| Formula | Functional | Remark | log₁₀[k$_∞$(100 °C)/(cm³ molec⁻¹ s⁻¹)] | log₁₀[k$_∞$(200 °C)/(cm³ molec⁻¹ s⁻¹)] | log₁₀[k$_∞$(300 °C)/(cm³ molec⁻¹ s⁻¹)] | log₁₀[k$_∞$(400 °C)/(cm³ molec⁻¹ s⁻¹)] |
|---|---|---|---|---|---|---|
| gas-phase abstraction Ta((CH3)3CN)(N(CH3)2)3 + OH → Ta(CH3C(CH2)(CH3)N)(N(CH3)2)3 + H2O | transition-state theory with Eckart tunneling on ωB97M-V//ωB97X-D3(BJ) | not checked against measurements; overstated, as the saddle lies below the reactants; the pair may be trapped as a complex | -12.4 | -12.5 | -12.6 | -12.6 |